Simulation summary

non-SCC DFTB (tight binding) gives low cristobalite (silicon dioxide) a ΔE (vs. Ima2 phase) of 0.500 meV atom⁻¹.